Computed values

initially clean anatase TiO₂(101) after adsorption of 7.8 HCl/nm² (1.16 nm² cell) was studied in r²SCAN+rVV10 (remark: from a provisional projection), where its mean ICOHP of the intact O–Ti back bonds before modification, for surface O bonded to 1 H of the added atoms equals -5.92 eV and its avg. ICOHP (O–Ti back bonds, intact), after modification, surface O bound to 1 added H equals -3.85 eV.